Calculated properties

At the PBE level, an ultrathin sheet of Ni$_2$P$_2$Se$_5$S (remark: not the ground state) shows a density of states within about 0.4 eV of the Fermi level of 0.390 states/eV per atom, a spin polarisation near the Fermi level of 0.29 % and a largest spin moment on one atom of 1.121 μB.

At the PBE level, cubic dititanium carbide shows a density of states within about 0.4 eV of the Fermi level of 0.551 states/eV per atom.

At the r²SCAN level, a neutral In vacancy (site 1 of 3) in In7Bi (P-6m2) (24-atom cell) shows a density of states within about 0.4 eV of the Fermi level of 0.503 states/eV per atom.

At the PBEsol level, HfNbAlC (P-3m1) shows a density of states within about 0.4 eV of the Fermi level of 0.341 states/eV per atom.

According to LDA, CoMn$_7$La$_4$Ge$_4$ (R3m, #160) has a density of states within about 0.4 eV of the Fermi level of 0.922 states/eV per atom, a spin polarisation near the Fermi level of -2.36 %, a largest spin moment on one atom of 0.926 μB and an energy of mixing from LaCo2Ge and LaMn2Ge in the R-3m structure of 10.10 meV/atom.

At the LDA level, MoReS$_2$Te$_2$ (P3m1, #156) shows a density of states within about 0.4 eV of the Fermi level of 0.419 states/eV per atom.

According to PBEsol, the point defect Pd$_\text{Pt}$ in GaInPt (F$\bar{4}$3m, #216) (on 1 of 8 sublattice sites) has a density of states within about 0.4 eV of the Fermi level of 0.426 states/eV per atom.

At the rVV10 level, MnSb$_2$Se$_4$ (P$\bar{1}$, #2) (remark: not the ground state) shows a density of states within about 0.4 eV of the Fermi level of 0.133 states/eV per atom and a largest spin moment on one atom of 4.195 μB.

According to PBE+D3(BJ), the point defect Va$_\text{Sn}^{0}$ in SnNbS$_4$ (P2/m, #10) (24-atom supercell) has a density of states within about 0.4 eV of the Fermi level of 0.169 states/eV per atom.

According to PBE, the point defect C$_\text{N}$ in zirconium mononitride (ZrN) (P6$_3$/mmc, #194) (with 25% carbon) has a density of states within about 0.4 eV of the Fermi level of 0.280 states/eV per atom.

According to PBE, the point defect Cl$_\text{Te}$ in rock salt indium monotelluride (on 1 of 16 sublattice sites) has a density of states within about 0.4 eV of the Fermi level of 0.475 states/eV per atom.

According to PBEsol, a neutral Al vacancy (next to 7 Al, 3 Mo and 2 Ta) in TaMo2CuAl7 (Cm) (33-atom cell) has a density of states within about 0.4 eV of the Fermi level of 0.374 states/eV per atom.

At the PBE+D3(BJ) level, the point defect Al$_\text{Sn}$ in zinc blende Sn$_{0.5}$Ge$_{0.5}$ (with 25% aluminum) shows a density of states within about 0.4 eV of the Fermi level of 0.308 states/eV per atom.

At the rev-vdW-DF2 level, NbHfS$_4$ (P$\bar{3}$m1, #164) shows a density of states within about 0.4 eV of the Fermi level of 0.343 states/eV per atom.

At the r²SCAN level, the point defect Va$_\text{V}^{0}$ in VTiHfN$_3$ (P3m1, #156) (24-atom supercell) shows a density of states within about 0.4 eV of the Fermi level of 0.410 states/eV per atom.

According to PBEsol, Al$_4$CuAu (Cccm, #66) has a density of states within about 0.4 eV of the Fermi level of 0.347 states/eV per atom.